{"formula": "indium lead bromide In2PbBr6", "sg": "R3", "xc": "rVV10", "C13 [GPa]": 6.96, "C33 [GPa]": 21.22, "C44 [GPa]": 5.12, "Poisson's ratio (Voigt–Reuss–Hill average)": 0.314}